Simulation summary

Q: What does r2SCAN give for an O atom (bonded to 1 Ga and 3 Zn; 2.51 Å from the defect) at interstitial H (charge -1; as H on metal; nearest metals Ga at 1.8 Å, Zn at 1.8 Å, Zn at 2.0 Å, Ga at 2.7 Å and In at 3.5 Å) in amorphous InGaZnO4 quenched at 270 K/ps (remark: not checked against measurements; a learned potential made the glass; usually not the lowest form at this charge; without the cell's charged background, about 0.2 eV higher per unit of positive charge; with the core hole its sign may differ)?
A: The initial-state O 1s core-level binding energy shift relative to the O average in the defect-free film is -0.22 eV and the change in the atom's initial-state O 1s binding energy on introducing the defect is -0.16 eV.